Crystal  Case  Theory  Remark  Mean Br-Y ICOHP for added bromine bonded to 3 Y [eV]  Mean Br-Y bond order (ICOBI) for added Br bonded to 3 Y
hydroxylated bixbyite Y2O3(111), with 3.1 bridging OH per nm², after replacing 0.5 OH per nm² by Br  1.94 nm² cell  r2SCAN+rVV10  from a provisional projection  -1.83  0.29